Computed values

Task: estimate the DFT-LDA result for Sc_Mo in 2H-moly disulfide (1 of 8 replaced) (remark: doubtful).
Answer: net spin magnetisation per cell 0.001 Bohr magnetons and highest spin moment of any atom 0.000 Bohr magnetons

Task: estimate the DFT (PBE) result for Sc_Ti in TiSiC2 [P63mc] (1 of 8 replaced).
Answer: net spin magnetisation per cell 0.942 Bohr magnetons and highest spin moment of any atom 0.081 Bohr magnetons

Q: What does DFT-LDA give for neutral Zn_Ti in Ti3Zn2O8 [R-3m] (simulation box of 26 atoms)?
A: The net spin magnetisation per cell is 1.965 Bohr magnetons and the highest spin moment of any atom is 0.353 Bohr magnetons.

Task: estimate the revPBE result for Fe substituting for Ge in a sheet of MgGeBr6 (1 in 4).
Answer: net spin magnetisation per cell 4 Bohr magnetons and highest spin moment of any atom 3.417 Bohr magnetons

Q: What does DFT (PBEsol) give for N_O (next to 1 Cd and 3 Zn) in ZnCdO2 [P3m1] (25% N doping) (remark: doubtful)?
A: The net spin magnetisation per cell is 0.027 Bohr magnetons and the highest spin moment of any atom is 0.011 Bohr magnetons.

Task: estimate the rVV10 result for V substituting for Sn in SnZrS2Se2 [P3m1] (1 in 4) (remark: doubtful: the moment doesn't fit the electron count, so bands are partly filled on this k-mesh).
Answer: net spin magnetisation per cell 0.778 Bohr magnetons and highest spin moment of any atom 0.552 Bohr magnetons

Task: estimate the DFT (PBEsol) result for neutral V_Cr in manganese thiochromite [Fd-3m] (simulation box of 28 atoms) (remark: doubtful: the moment doesn't fit the electron count, so bands are partly filled on this k-mesh).
Answer: net spin magnetisation per cell 2.158 Bohr magnetons and highest spin moment of any atom 3.713 Bohr magnetons

Q: What does r2SCAN meta-GGA give for C substituting for N (site 3 of 4) in ScIn5N6 [R3] (1 in 12)?
A: The net spin magnetisation per cell is 1 Bohr magnetons and the highest spin moment of any atom is 0.364 Bohr magnetons.

Task: estimate the DFT (PBE) result for Ti_Ga (site 4 of 5) in Ga5InP5As [P3m1] (20% Ti doping) (remark: doubtful).
Answer: net spin magnetisation per cell 1 Bohr magnetons and highest spin moment of any atom 0.679 Bohr magnetons

Q: What does DFT (PBEsol) give for neutral V_Mn in pyrophanite (manganese metatitanate) (simulation box of 40 atoms)?
A: The net spin magnetisation per cell is 3.04 Bohr magnetons and the highest spin moment of any atom is 4.249 Bohr magnetons.

Q: What does PBEsol+D3(BJ) give for neutral Cu_i in GeSi5C6 [P3m1] (simulation box of 48 atoms) (remark: doubtful)?
A: The net spin magnetisation per cell is 0.002 Bohr magnetons and the highest spin moment of any atom is 0.000 Bohr magnetons.

Task: estimate the r2SCAN meta-GGA result for neutral V_As (next to 3 Al and 1 Ga) in Al3GaPAs3 [Pm] (simulation box of 32 atoms).
Answer: net spin magnetisation per cell 1 Bohr magnetons and highest spin moment of any atom 0.117 Bohr magnetons

Task: estimate the RPBE result for C substituting for N (site 5 of 6) in GaAlN2 [P3m1] (16.7% C) (remark: doubtful).
Answer: net spin magnetisation per cell 0.216 Bohr magnetons and highest spin moment of any atom 0.065 Bohr magnetons

Task: estimate the DFT-LDA result for Fe_Mo in 2H-molybdenum(IV) telluride (1 of 8 replaced).
Answer: net spin magnetisation per cell 2 Bohr magnetons and highest spin moment of any atom 2.201 Bohr magnetons

Q: What does mBJ give for neutral In_Nb in indium orthoniobate [P2/c] (simulation box of 24 atoms)?
A: The net spin magnetisation per cell is 2 Bohr magnetons and the highest spin moment of any atom is 0.774 Bohr magnetons.

Task: estimate the r2SCAN+rVV10 result for Ta_W in MoWO6 [Pc] (1 of 4 replaced) (remark: doubtful: the moment doesn't fit the electron count, so bands are partly filled on this k-mesh).
Answer: net spin magnetisation per cell 0.556 Bohr magnetons and highest spin moment of any atom 0.066 Bohr magnetons

Task: estimate the DFT (PBEsol) result for Fe_Ge (site 1 of 2) in GeSiO4 [Pmmm] (16.7% Fe doping).
Answer: net spin magnetisation per cell 1.999 Bohr magnetons and highest spin moment of any atom 1.564 Bohr magnetons

Q: What does PBE+D3(BJ) give for a neutral Cl vacancy (site 1 of 3) in Cs6Cl5Br [Cmmm] (24-atom cell)?
A: The net spin magnetisation per cell is 1.005 Bohr magnetons and the highest spin moment of any atom is 0.012 Bohr magnetons.

Task: estimate the PBEsol+U result for N substituting for O (next to 1 Mg and 3 Zn) in MgZnO2 [P3m1] (under +2.4% of biaxial strain in the (0001) plane, 16.7% N).
Answer: net spin magnetisation per cell 1 Bohr magnetons and highest spin moment of any atom 0.514 Bohr magnetons

Task: estimate the PBE0 result for S_N in wurtzite boron nitride (1 of 18 replaced) (remark: doubtful).
Answer: net spin magnetisation per cell 0.500 Bohr magnetons and highest spin moment of any atom 0.027 Bohr magnetons

Task: estimate the DFT (PBEsol) result for Al_Si in magnesium metasilicate [C2/m] (16.7% Al doping).
Answer: net spin magnetisation per cell 1 Bohr magnetons and highest spin moment of any atom 0.346 Bohr magnetons

Task: estimate the RPBE result for P_O (next to 2 Zr) in ZrHfBa2O6 [P4/mmm] (1 of 18 replaced).
Answer: net spin magnetisation per cell 1 Bohr magnetons and highest spin moment of any atom 0.668 Bohr magnetons

Task: estimate the r2SCAN meta-GGA result for a neutral Si vacancy (site 1 of 2) in SnSi3O8 [Cmmm] (24-atom cell).
Answer: net spin magnetisation per cell 4 Bohr magnetons and highest spin moment of any atom 0.542 Bohr magnetons

Q: What does PBEsol+U give for neutral H_i in 3R-copper scandium oxide (simulation box of 28 atoms)?
A: The net spin magnetisation per cell is 1 Bohr magnetons and the highest spin moment of any atom is 0.214 Bohr magnetons.